Simulation summary

He migration by the interstitial mechanism in Ti (P63/mmc) (in the fastest direction, along [001]) was studied in r2SCAN + harmonic transition-state theory (remark: not checked against measurements), where its base-10 logarithm of the diffusivity D (m²/s) at 100 °C equals -9.7, its base-10 logarithm of the diffusivity D (m²/s) at 400 °C equals -7.7, its base-10 logarithm of the diffusivity D (m²/s) at 800 °C equals -6.8, its apparent activation energy of the diffusion coefficient at 400 °C equals 0.33 eV and its log₁₀[D₀/(m² s⁻¹)] at 400 °C equals -5.2.

Within RPBE//r2SCAN+rVV10, the reaction NH2(surface) + HCl(g) → Cl(surface) + NH3(g) on GaN(10-10) with one NH2 on each top Ga and one H on each top N, after 1.0 NH2 per nm² are replaced by Cl (simulation cell with a 0.99 nm² cross-section parallel to the surface) (remark: not checked against measurements) is found to have a mean reaction energy between zero coverage and this coverage of -1.08 eV.

A Ga atom (bonded to 4 O; 3.61 Å from the defect) at an O vacancy (charge 0; the missing O was bonded to 3 Ga; nearest metals Ga at 1.4 Å, Ga at 1.6 Å, Ga at 2.3 Å, Ga at 3.1 Å and Ga at 3.6 Å) in a-Ga2O3 was studied in LAK on r2SCAN geometries (remark: such values missed their lab check; a learned potential made the glass), where its ⁷¹Ga C_Q equals 17.9 MHz.

Pca2₁ ZrO2 with Ba on 3.12% and Nb on 6.25% of the cation sites (at zero stress, one Zr29Nb2BaO64 SQS realization, spatially uniform switching, roles of polar and spacer layers exchanged) was studied in HSE06 on r2SCAN+rVV10 geometries (remark: not checked against measurements), where its switching barrier Eb equals 30.5 meV per formula unit.